a-In–Ga–Zn–O with cation ratio In:Ga:Zn = 4:2:3, O atom (bonded to 2 In and 2 Zn; 3.37 Å from the defect) at an O vacancy (charge +2; the missing O was bonded to 1 Ga and 2 Zn; nearest metals Zn at 2.0 Å, Ga at 2.1 Å, Zn at 2.3 Å, In at 3.5 Å and Ga at 3.6 Å) by LAK on r2SCAN geometries (remark: such values missed their lab check; a learned potential made the glass) → ¹⁷O quadrupolar coupling constant C_Q -2.22 MHz
low-density amorphous structure of InGaZnO₄ at 5.53 grams per cubic centimetre, O atom (bonded to 3 In and 1 Zn at 1.99 to 2.30 Å), undefected host, quenched structure no. 8 by HSE06 on r2SCAN geometries (remark: such values missed their lab check; a learned potential made the glass) → ¹⁷O quadrupolar coupling constant C_Q -1.14 MHz
amorphous In-Ga-Zn oxide (In:Ga:Zn = 3:1:2), O atom (bonded to 2 In and 1 Ga at 1.85 to 2.08 Å), defect-free, quenched sample 5 by r2SCAN with semicore states (remark: such values missed their lab check; a learned potential made the glass) → ¹⁷O quadrupolar coupling constant C_Q 4.81 MHz
a-In–Ga–Zn–O with cation ratio In:Ga:Zn = 4:1:1, O atom (bonded to 2 In, 1 Ga and 1 Zn; 3.68 Å from the defect) at an O vacancy holding one H (charge +1; as H on metal; the missing O was bonded to 4 In; nearest metals In at 2.0 Å, In at 2.3 Å, In at 2.6 Å, In at 2.6 Å and In at 3.5 Å) by LAK on r2SCAN geometries (remark: such values missed their lab check; a learned potential made the glass) → ¹⁷O quadrupolar coupling constant C_Q -1.51 MHz
amorphous In₂O₃, O atom (bonded to 4 In; 2.89 Å from the defect) at an O vacancy holding one H (charge +1; as H on metal; the missing O was bonded to 3 In; nearest metals In at 2.2 Å, In at 2.2 Å, In at 2.3 Å, In at 3.8 Å and In at 3.8 Å) by HSE06 on r2SCAN geometries (remark: such values missed their lab check; a learned potential made the glass) → ¹⁷O quadrupolar coupling constant C_Q 1.65 MHz
amorphous In-Ga-Zn oxide (In:Ga:Zn = 10:1:1), O atom (bonded to 3 In and 1 Zn; 3.72 Å from the defect) at interstitial H (charge +1; as a hydroxyl; nearest metals Ga at 2.4 Å, In at 2.6 Å, In at 2.9 Å, In at 3.1 Å and In at 3.3 Å) by LAK on r2SCAN geometries (remark: such values missed their lab check; a learned potential made the glass; includes a lasting rearrangement of the glass) → ¹⁷O quadrupolar coupling constant C_Q 1.45 MHz
amorphous In-Ga oxide (In:Ga = 1:5), O atom (bonded to 1 In and 2 Ga; 2.68 Å from the defect) at an O vacancy holding one H (charge +1; as H on metal; the missing O was bonded to 3 Ga; nearest metals Ga at 1.8 Å, Ga at 2.2 Å, Ga at 2.3 Å, Ga at 2.8 Å and Ga at 3.4 Å) by r2SCAN (remark: such values missed their lab check; a learned potential made the glass) → ¹⁷O quadrupolar coupling constant C_Q 5.49 MHz, ηQ 0.31
amorphous In-Zn oxide (In:Zn = 2:1), O atom (bonded to 4 In; 3.90 Å from the defect) at interstitial H (charge +1; as a hydroxyl; nearest metals Zn at 2.3 Å, In at 2.6 Å, In at 2.7 Å, In at 2.8 Å and In at 2.8 Å) by r2SCAN (remark: such values missed their lab check; a learned potential made the glass) → ¹⁷O quadrupolar coupling constant C_Q -3.06 MHz, ηQ 0.80
a-In–Ga–Zn–O with cation ratio In:Ga:Zn = 3:2:1, O atom (bonded to 3 In; 3.07 Å from the defect) at an O vacancy holding two H (charge 0; as two H on metals; the missing O was bonded to 2 In, 1 Ga and 1 Zn; nearest metals Zn at 1.9 Å, Ga at 2.1 Å, In at 2.5 Å, In at 3.1 Å and In at 3.6 Å) by HSE06 on r2SCAN geometries (remark: such values missed their lab check; a learned potential made the glass) → ¹⁷O quadrupolar coupling constant C_Q 4.81 MHz
a-In–Ga–Zn–O with cation ratio In:Ga:Zn = 1:1:4, O atom (bonded to 1 Ga and 3 Zn; 3.85 Å from the defect) at an O vacancy (charge 0; the missing O was bonded to 1 In, 1 Ga and 1 Zn; nearest metals In at 1.9 Å, Zn at 2.0 Å, Ga at 2.0 Å, Zn at 3.2 Å and Zn at 3.3 Å) by r2SCAN (remark: such values missed their lab check; a learned potential made the glass; it may ionize in a larger cell) → ¹⁷O quadrupolar coupling constant C_Q 1.35 MHz, ηQ 0.86
a-In–Ga–Zn–O with cation ratio In:Ga:Zn = 2:2:1, O atom (bonded to 2 In, 1 Ga and 1 Zn at 1.93 to 2.24 Å), undefected host, quenched structure no. 6 by r2SCAN with semicore states (remark: such values missed their lab check; a learned potential made the glass) → ¹⁷O quadrupolar coupling constant C_Q -2.83 MHz
indium gallium oxide (amorphous, 1 In per 1 Ga), O atom (bonded to 2 In and 1 Ga; to 3 In and 1 Ga without the defect; 3.80 Å from the defect) at interstitial H (charge -1; as a hydroxyl; nearest metals Ga at 2.5 Å, Ga at 2.5 Å, Ga at 2.5 Å, In at 2.5 Å and Ga at 3.1 Å) by HSE06 on r2SCAN geometries (remark: such values missed their lab check; a learned potential made the glass; metals trap two of the electrons, and in HSE06 such forms are almost never as stable as charge +1; includes a lasting rearrangement of the glass) → ¹⁷O quadrupolar coupling constant C_Q 3.81 MHz
a-In–Ga–Zn–O with cation ratio In:Ga:Zn = 2:1:1, O atom (bonded to 2 In and 1 Zn; to 2 In and 2 Zn without the defect; 3.34 Å from the defect) at an O vacancy holding two H (charge 0; as two H on metals; the missing O was bonded to 4 In; nearest metals In at 1.9 Å, In at 2.4 Å, In at 2.6 Å, In at 3.5 Å and In at 3.6 Å) by LAK on r2SCAN geometries (remark: such values missed their lab check; a learned potential made the glass; includes a lasting rearrangement of the glass) → ¹⁷O quadrupolar coupling constant C_Q 4.18 MHz
amorphous In-Ga-Zn oxide (In:Ga:Zn = 2:1:3), O atom (bonded to 1 Ga and 2 Zn; to 2 Ga and 2 Zn without the defect; 2.14 Å from the defect) at an O vacancy (charge +2; the missing O was bonded to 1 In, 1 Ga and 2 Zn; nearest metals Zn at 2.1 Å, Zn at 2.1 Å, In at 2.4 Å, Ga at 2.6 Å and In at 3.0 Å) by LAK on r2SCAN geometries (remark: such values missed their lab check; a learned potential made the glass) → ¹⁷O quadrupolar coupling constant C_Q 4.35 MHz
a-In–Ga–Zn–O with cation ratio In:Ga:Zn = 1:1:2, O atom (bonded to 2 In and 2 Zn; 3.03 Å from the defect) at an O vacancy holding one H (charge -1; as H on metal; the missing O was bonded to 1 In, 1 Ga and 2 Zn; nearest metals Zn at 2.1 Å, In at 2.3 Å, Zn at 2.3 Å, Ga at 2.5 Å and Ga at 3.4 Å) by LAK on r2SCAN geometries (remark: such values missed their lab check; a learned potential made the glass; metals trap two of the electrons, and in HSE06 such forms are almost never as stable as charge +1; includes a lasting rearrangement of the glass) → ¹⁷O quadrupolar coupling constant C_Q 1.84 MHz
amorphous In-Ga-Zn oxide (In:Ga:Zn = 1:3:6), O atom (bonded to 4 Zn; 3.05 Å from the defect) at an O vacancy holding one H (charge +1; as H on metal; the missing O was bonded to 1 In, 1 Ga and 2 Zn; nearest metals Ga at 1.9 Å, Zn at 2.0 Å, Zn at 2.4 Å, In at 2.8 Å and Zn at 3.6 Å) by HSE06 on r2SCAN geometries (remark: such values missed their lab check; a learned potential made the glass) → ¹⁷O quadrupolar coupling constant C_Q -0.69 MHz